In experiments on unstrained SnS (orthorhombic, Pnma), the band gap is 1.09 eV (300 K). With LC-ωPBE, we obtain for herzenbergite (tin monosulfide) (biaxial ε∥ = -0.8%, (001) plane) a computed band gap Eg of 5.3 eV.
With optPBE-vdW, we obtain for Ga8P4As3Sb [P3m1] a volume of 23 Å3/atom.